First-principles data

MgZrF6 (Fm-3m) by r2SCAN + SOC => spin-splitting parameter α of the conduction band 0.00 eV Å